Computed values

- the reaction SiHCl3* → SiHCl2* + Cl* on Si-terminated tetragonal MoSi2(112) precovered with 5.6 I per nm², 1.24 nm² cell: harmonic transition-state theory on rev-vdW-DF2 (remark: this method missed its lab check on clean surfaces' barriers; the surface itself rearranges; the barrier may be too high, as the path starts above the reactants' lowest state; the layer rearranges into a higher form than its reference, and a lower one may exist; the search may have missed a lower arrangement of the layer) log10 of the forward rate constant in s⁻¹ (200 °C) -6.6, log10 of the forward rate constant in s⁻¹ (300 °C) -3.4, log10 of the forward rate constant in s⁻¹ (400 °C) -1.1
- amorphous phase of As₂Se₃, reaction As-Se + H2 → As-H + H-Se of one molecule with one As-Se bond, at one 2.42 Å bond picked as typical, with the attacked As bonded to 3 Se, and the leaving Se to 2 As at an angle of 91° to the bond: r2SCAN on r2SCAN+rVV10 geometries (remark: barely checked against measurements; a learned potential made the glass; probably about 0.2 eV too low, to judge by coupled cluster on molecules; the attacked bond doesn't fully break) transition-state energy (relative to the free gas and the empty glass) 1.86 eV, activation barrier (from the molecule's lowest state beside the bond) 1.70 eV
- unpassivated germanium (100) in the p(2×2) tilted-dimer structure, surface Ge atom (bonded to 3 Ge, and to N of the adsorbate; 0.6 Å below the adsorbate-free surface's top heavy atom) beside the adsorbed product of the step SiH(NMe2)3 → SiH(NMe2)2* + NMe2*, coverage 0.78 per nm²: r2SCAN ΔSCF on r2SCAN+rVV10 geometries (remark: its lab check passed, but had no case like this; a 3p hole stands in for the 3d one; the product may have lower forms) core-level Ge 3d5/2 binding energy (from the vacuum level of the adsorbate-free surface, calibrated to one measured line) 34.25 eV, core-level Ge 3d5/2 binding-energy shift (relative to the substrate's own line) 0.45 eV, initial-state part of the Ge 3d5/2 shift (relative to the substrate's own line) 0.33 eV, final-state (screening) part of the Ge 3d5/2 shift (relative to the substrate's own line) 0.12 eV
- zinc-blende GaAs (F-43m), Ag on Ga's site, charge -1, spin 1/2, about C1 symmetry, nucleus: As with 4 Ga at 2.46 to 2.47 Å, 3.96 Å from the atom with the most spin: PBEsol on HSE06 geometries (remark: sensitive to the k-mesh) net spin on the atom (in its Voronoi cell) 0.039 electrons
- amorphous In-Ga oxide (In:Ga = 1:1), Ga atom (bonded to 4 O; 3.75 Å from the defect) at an O vacancy holding one H (charge +1; as H on metal; the missing O was bonded to 1 In and 2 Ga; nearest metals Ga at 1.6 Å, In at 2.1 Å, Ga at 2.1 Å, In at 3.5 Å and Ga at 3.7 Å): DFT-r2SCAN (remark: such values missed their lab check; a learned potential made the glass; the sign means little, as η is near 1) quadrupole coupling C_Q of ⁷¹Ga 17.1 MHz, field-gradient asymmetry η 0.95
- cubic BAs, W at an interstitial site, neutral: PBEsol (partly with r2SCAN force constants) + T-matrix and Boltzmann transport (remark: the same calculation in r2SCAN missed its lab check; from a small supercell, whose images affect the defect strongly; the force constants are rough) threshold defect concentration (lowering the lattice thermal conductivity at 300 K by 10%) 2.3e+17 cm⁻³, threshold defect concentration (lowering the lattice thermal conductivity at 300 K by 50%) 2.3e+18 cm⁻³
- wurtzite GaN (P63mc), Ca on Ga's site next to a vacancy of N, charge 0, atom: N with 3 Ga at 1.89 to 1.90 Å and 1 Ca at 2.22 Å, 2.2 Å from the defect: DFT-r2SCAN (remark: the vacancy's electrons may be shared out unevenly) Bader charge of N (ground state) -1.67 e, change in the Bader charge of N (from the perfect crystal) -0.06 e
- Rh(acac)(CO)₂* → Rh(CH₃C(O)CHC(CH₂)O)(CO)₂* + H* on Rh(211) with a NH precoverage of 7.9 per nm², 1.78 nm² cell, acac: acetylacetonate: RPBE//rev-vdW-DF2 (remark: it binds differently on the clean surface) energy of the transition state less that on the clean surface, both relative to the gas 2.94 eV
- 4H-SiC(11-20), clean before adsorbing 0.9 O nm⁻², reaction H2O(g) → O(surface) + H2(g), 1.07 nm² cell: HSE06//r2SCAN+rVV10 (remark: r2SCAN+rVV10 missed its lab check on metals; a rebuilt layer, which a real surface needn't reach; this coverage is unstable against its neighbours, or a lower structure was missed) mean reaction energy (from zero up to this coverage) 0.02 eV
- ligand-exchange pathway from MoO₂F₂ + TiCl₄ to MoO₂ClF + TiCl₃F in the gas phase: ωB97X-D3(BJ) reaction entropy at 298 K and 1 bar 18.3 J/(mol K), zero-point contribution to the reaction enthalpy 0.1 kJ/mol
- the aqueous cleavage of the Si-B bond of SiF3-BH3⁻ (a cluster model of boron-doped silicon) by OH⁻, 3 further explicit waters, etchant at 1 mol/L, associative path: r2SCAN-D4/SMD//B3LYP-D4 (remark: this method missed its lab check; in ωB97M-V/SMD it lies below a neighboring minimum, so is no barrier from that side; continuum solvation is poor at so high a charge) Gibbs energy of the fourth transition state relative to the separated reactants (Si-B breaks, 25 °C) -4.2 kJ/mol
- amorphous indium gallium zinc oxide with an atomic ratio of In:Ga:Zn = 3:1:1, O atom (bonded to 2 In, 1 Ga and 1 Zn; 3.16 Å from the defect) at an O vacancy (charge +2; the missing O was bonded to 2 In and 2 Zn; nearest metals Zn at 2.2 Å, In at 2.5 Å, Zn at 2.6 Å, In at 2.7 Å and Zn at 3.6 Å): LAK on r2SCAN geometries (remark: such values missed their lab check; a learned potential made the glass) quadrupole coupling C_Q of ¹⁷O 2.67 MHz